DFT results

formula, space group, system, measured, method, formation enthalpy [eV atom⁻¹]
orthorhombic Cu₂O(SeO₄), "Fddd, no. 70", -, -, r2SCAN, -0.6
Nb3O2Br2F9, P-1, -, -, rev-vdW-DF2, -2.8
monoclinic YHfGe₂N₅, "C2/m, no. 12", -, -, r2SCAN, -0.9
chalcopyrite ZnGeN₂, -, non-spin-polarized, -, r2SCAN, -0.3
tetragonal SrI₂Br₄, "I4₁/a, no. 88", -, -, r2SCAN+rVV10, -1.0
orthorhombic Ti₇Ge, "Pnma, no. 62", -, -, r2SCAN, -0.2
orthorhombic Co₉Pd, "Amm2, no. 38", -, -, r2SCAN, 0.0
orthorhombic NiCoTe₃, "Imma, no. 74", -, -, r2SCAN+rVV10, -0.2
tetragonal Y₂Ni₂O₅, "I4/mmm, no. 139", -, -, r2SCAN+U, -2.5
NiHf2O6, P21/c, -, -, r2SCAN+U, -2.7
tetragonal KNaMoO₂F₄, "P4/nmm, no. 129", -, -, r2SCAN+rVV10, -2.6
triclinic CuFeHf₂O₆, "P1̄, no. 2", -, -, r2SCAN+U, -2.8
Ge5OSe4, P-3, -, -, r2SCAN, -0.4
WAsO4, P-1, -, -, r2SCAN+rVV10, -1.9
tetragonal La₃Ti₂N₅, "I4/mmm, no. 139", -, -, r2SCAN, -1.7
monoclinic CuHfO₃, "P2₁, no. 4", -, -, r2SCAN, -2.5
rhombohedral PtSiO₄, "R3̄m, no. 166", -, -, r2SCAN, -1.4
SrTiInSi2, P4/mbm, -, -, r2SCAN, -0.4
Cr2Cu5Ga3, P21/m, -, -, r2SCAN, -0.1
SrMo2SnAs6, P1, -, -, r2SCAN, -0.3
orthorhombic In₃Ge₂, "Cmcm, no. 63", -, -, r2SCAN, 0.1
triclinic C₈HS, "P1, no. 1", non-spin-polarized, -, r2SCAN+rVV10, 0.0
LaIrAs, I41md, -, -, revTPSS, -1.0
Mg2FeGaMo2O8, Pmma, -, -, r2SCAN+U, -2.2
monoclinic PdSi₆, "P2₁/m, no. 11", -, -, r2SCAN, -0.1
cubic Mn₅Te₈, "F4̄3m, no. 216", -, -, r2SCAN, -0.4
tetragonal Zr₃Si, "I4̄, no. 82", -, "Zr3Si (P42/n): formation enthalpy = -52 kcal/mol (single crystal, 298.15 K)", r2SCAN, -0.6
rhombohedral LiSc₅P₄S₂, "R3̄m, no. 166", -, -, r2SCAN, -1.8
hexagonal InAlSn, "P6₃/mmc, no. 194", -, -, r2SCAN, 0.2
rhombohedral FeTaNb₂O₆F₆, "R3̄, no. 148", -, -, r2SCAN+U+rVV10, -3.0
monoclinic TlFeTe₂, "P2₁/c, no. 14", -, -, r2SCAN+rVV10, -0.2
tetragonal AgAlSiS₄, "I4̄, no. 82", -, -, r2SCAN, -0.8